First-principles data

Formula & Symmetry & System & Functional & Remark & Mean phonon-defect scattering rate (1.5 THz) [ns⁻¹] & Mean phonon-defect scattering rate (2 THz) [ns⁻¹] & Mean phonon-defect scattering rate (3 THz) [ns⁻¹] & Mean phonon-defect scattering rate (4 THz) [ns⁻¹] & Mean phonon-defect scattering rate (6 THz) [ns⁻¹] & Mean phonon-defect scattering rate (8 THz) [ns⁻¹] \\
\hline
zinc-blende BP & F-43m & F on P's site, neutral, F relaxed off the site, 1e20 defects/cm³ & PBEsol (partly with r²SCAN force constants) + T-matrix and Boltzmann transport & the same calculation in r2SCAN missed its lab check; from a small supercell, whose images affect the defect strongly & 0.29 & 1.0 & 8.4 & 190 & 120 & 130 \\